Simulation summary

Zn3PdGa2Al3 in P-62m / r2SCAN-L (remark: doubtful) / density of states within about 0.2 eV of the Fermi level 0.341 states/eV per atom
phosphorus pentaiodide (PI5) in P4/nmm / r2SCAN+D3(BJ) / lattice constant a 8.328 Å / lattice constant c 6.915 Å / density 4.608 g/cm³ / mean distance to the nearest neighbour 2.597 Å